PBEsol gives Co substituting for Ta in GdTaO4 (P2/c) (1 in 4) a M_tot per cell of 30 μB and a highest spin magnetic moment among all atomic sites of 6.870 μB.
HSE06 predicts that a vanadium substitutional on tellurium in MnO₈Sc₂Te (Cmmm, #65) (1 out of 4) (remark: doubtful) has a M_tot per cell of 11 μB.
MS-B86bl predicts that a lutetium substitutional on strontium (7-fold site) in HgPb₂Sr₄ (R3̄m, #166) (1 out of 16) (remark: doubtful: the moment doesn't fit the electron count, so bands are partly filled on this k-mesh) has a M_tot per cell of 0.556 μB and a highest spin magnetic moment among all atomic sites of 0.024 μB.
r2SCAN+D3(BJ) predicts that an arsenic substitutional on oxygen in Ba₂LaO₆Ru (R3̄, #148) (1 out of 18) (remark: not the ground state) has a M_tot per cell of 8 μB and a highest spin magnetic moment among all atomic sites of 1.712 μB.
r2SCAN+D3(BJ)-ATM predicts that a gallium substitutional on tantalum in ferroelectric lithium metatantalate (dopant: Ga, 12.5%) has a M_tot per cell of 2 μB and a highest spin magnetic moment among all atomic sites of 0.559 μB.
SCAN+rVV10 predicts that a nickel substitutional on manganese in AsBiMnO₅ (P1̄, #2) (1 out of 4) has a M_tot per cell of 3 μB and a highest spin magnetic moment among all atomic sites of 4.522 μB.
PBEsol+U gives a strontium substitutional on vanadium in tetragonal lanthanum orthovanadate (1 out of 6) a M_tot per cell of 3 μB and a highest spin magnetic moment among all atomic sites of 0.822 μB.
r2SCAN+rVV10 gives Co substituting for Ni (site 1 of 2) in Mg2Ni3O8 (C2/m) (1 in 6) a M_tot per cell of 1 μB and a highest spin magnetic moment among all atomic sites of 0.848 μB.
PBEsol predicts that a lutetium substitutional on gadolinium in pyrochlore gadolinium titanate (1 out of 8) has a M_tot per cell of 49 μB and a highest spin magnetic moment among all atomic sites of 6.750 μB.
r²SCAN predicts that Li substituting for Zn in Ca3ZnMnO6 (R-3c) (1 in 4) (remark: not the ground state) has a M_tot per cell of 11 μB and a highest spin magnetic moment among all atomic sites of 2.553 μB.
r²SCAN predicts that a neutral arsenic vacancy in AgAsNi₂O₆ (R3, #146) (simulation box of 40 atoms) has a M_tot per cell of 9 μB and a highest spin magnetic moment among all atomic sites of 1.612 μB.
PBEsol predicts that a neutral antimony vacancy in Al₂Ga₂P₃Sb (P3m1, #156) (simulation box of 32 atoms) (remark: doubtful: the moment doesn't fit the electron count, so bands are partly filled on this k-mesh) has a M_tot per cell of 0.806 μB and a highest spin magnetic moment among all atomic sites of 0.101 μB.
r2SCAN+D4 predicts that a sulfur substitutional on fluorine in Cl₂CsFHg (P2₁/m, #11) (1 out of 6) has a M_tot per cell of 1 μB and a highest spin magnetic moment among all atomic sites of 0.549 μB.
B3PW91 predicts that a neutral interstitial hydrogen atom in BaO₆RuSb (P312, #149) (simulation box of 27 atoms) has a M_tot per cell of 8 μB and a highest spin magnetic moment among all atomic sites of 2.079 μB.
r²SCAN gives a neutral V-on-W antisite in VNbW2O10 (P4mm) (28-atom cell) a M_tot per cell of 1.099 μB and a highest spin magnetic moment among all atomic sites of 0.672 μB.
MS0 gives a substitutional aluminum impurity (site 1 of 2) in graphite (carbon) (P6₃/mmc, #194) (1 out of 48) (remark: doubtful: the moment doesn't fit the electron count, so bands are partly filled on this k-mesh) a M_tot per cell of 0.693 μB and a highest spin magnetic moment among all atomic sites of 0.065 μB.
PBEsol gives a titanium substitutional on niobium in K₂NbO₆Ta (Cm, #8) (1 out of 4) (remark: doubtful) a M_tot per cell of 0.439 μB and a highest spin magnetic moment among all atomic sites of 0.039 μB.
PBEsol predicts that a phosphorus substitutional on oxygen (3-fold site) in AsCaFMgO₄ (C2/c, #15) (dopant: P, 12.5%) has a M_tot per cell of 1 μB and a highest spin magnetic moment among all atomic sites of 0.382 μB.
BEEF-vdW gives a nitrogen substitutional on oxygen (site 1 of 4) in CuO₇P₂Zn (C2, #5) (1 out of 28) a M_tot per cell of 5 μB and a highest spin magnetic moment among all atomic sites of 0.673 μB.
r²SCAN predicts that a neutral indium-on-phosphorus antisite (site 2 of 3) in AsIn₂P (Pmm2, #25) (simulation box of 32 atoms) (remark: doubtful: the moment doesn't fit the electron count, so bands are partly filled on this k-mesh) has a M_tot per cell of 1.781 μB and a highest spin magnetic moment among all atomic sites of 0.275 μB.
PBEsol predicts that a hafnium substitutional on zinc in chalcopyrite zinc silicon diarsenide (dopant: Hf, 10%) has a M_tot per cell of 1.98 μB and a highest spin magnetic moment among all atomic sites of 0.612 μB.
r²SCAN gives a manganese substitutional on hafnium in tetragonal perovskite strontium hafnium oxide (1 out of 6) a M_tot per cell of 3 μB and a highest spin magnetic moment among all atomic sites of 2.644 μB.
LDA predicts that a neutral zinc vacancy (site 6 of 6) in MgS₆SeZn₆ (R3m, #160) (simulation box of 42 atoms) (remark: doubtful: the moment doesn't fit the electron count, so bands are partly filled on this k-mesh) has a M_tot per cell of 1.026 μB and a highest spin magnetic moment among all atomic sites of 0.185 μB.
rev-vdW-DF2 gives a silver substitutional on zinc in wurtzite zinc monoselenide (1 out of 18) (remark: doubtful) a M_tot per cell of 0.248 μB and a highest spin magnetic moment among all atomic sites of 0.033 μB.
SOGGA gives a neutral chlorine vacancy in ClCsF₂ (Pnnm, #58) (simulation box of 32 atoms) a M_tot per cell of 1 μB and a highest spin magnetic moment among all atomic sites of 0.237 μB.
PBEsol+SOC predicts that a manganese substitutional on mercury in cinnabar-type mercury monoxide (1 out of 12) (remark: doubtful: the moment doesn't fit the electron count, so bands are partly filled on this k-mesh) has a M_tot per cell of 4.452 μB, a highest spin magnetic moment among all atomic sites of 3.926 μB and a maximum absolute site-resolved orbital moment m_orb of 0.014 μB.
HSE06 gives a gold substitutional on manganese in Fe₃MnSe₄ (P4̄2m, #111) (1 out of 4) a M_tot per cell of 2 μB and a highest spin magnetic moment among all atomic sites of 3.864 μB.
HSE06 gives a neutral I vacancy in KICl2 (C2/c) (32-atom cell) (remark: doubtful) a M_tot per cell of 1 μB.
WC predicts that a neutral Cs vacancy (11-fold site) in Cs4BeP2 (R-3m) (28-atom cell) (remark: doubtful) has a M_tot per cell of 0.000 μB and a highest spin magnetic moment among all atomic sites of 0.000 μB.
PBEsol predicts that a calcium substitutional on rubidium in Br₅CsMgRb₂ (Immm, #71) (1 out of 8) (remark: doubtful) has a M_tot per cell of 0.250 μB and a highest spin magnetic moment among all atomic sites of 0.035 μB.
SCAN+rVV10 predicts that a tantalum substitutional on molybdenum (site 1 of 2) in LiAlMo₂O₈ (lithium aluminum molybdate) (P1̄, #2) (1 out of 8) has a M_tot per cell of 1 μB and a highest spin magnetic moment among all atomic sites of 0.676 μB.
LDA predicts that an antimony substitutional on tellurium (site 2 of 2) in Ag₂Ga₂SeTe₃ (C2, #5) (1 out of 12) (remark: doubtful) has a M_tot per cell of 0.406 μB and a highest spin magnetic moment among all atomic sites of 0.172 μB.